Calculated properties

We ran DD-PBE0 on HSE06 geometries on the (Be_Si–Al_Si) defect complex in 4H-silicon carbide (4H polytype, charge -1, spin 1, on the hexagonal site of Si and the hexagonal site of Si, about C1 symmetry, nucleus: C with 3 Si at 1.86 to 1.87 Å, with the most spin) (remark: the ground state is unsure) and found that its ¹³C Fermi contact term a is 25.9 MHz, its anisotropic ¹³C HFC A_aniso (A∥ = A_iso + 2A_aniso) is 21.8 MHz and its net unpaired spin inside the atomic Voronoi polyhedron is 0.472 electrons.

We ran r2SCAN on HSE06 geometries on the (O_C–O_C) defect complex in cubic diamond (carbon) (charge -1, spin 1/2, about Cs symmetry, nucleus: C with 4 C at 1.53 to 1.55 Å, 2.33 Å from the atom with the most spin, mean of 2 alike) (remark: in a test radical the isotropic part was over 25% off the all-electron value) and found that its ¹³C Fermi contact term a is 44.6 MHz and its anisotropic ¹³C HFC A_aniso (A∥ = A_iso + 2A_aniso) is 3.99 MHz.